Computed values

NbAu4 [I4/m], -2.4% uniaxial strain along [001], other dimensions held; PBEsol+DMFT; calculated band gap: 0.00 eV
BaSi2 [P4332], +2.4% biaxial strain in the (001) plane; vdW-DF-C09; lowest optical phonon at the zone centre (negative if imaginary): 52.91 cm⁻¹
GeNbSi2C3Sn [Cm]; GGA-PBEsol; formation energy: 0.37 eV/atom
InAl2PSb2 [Imm2]; GAM; highest zone-centre vibration of the computed cell: 404.7 cm⁻¹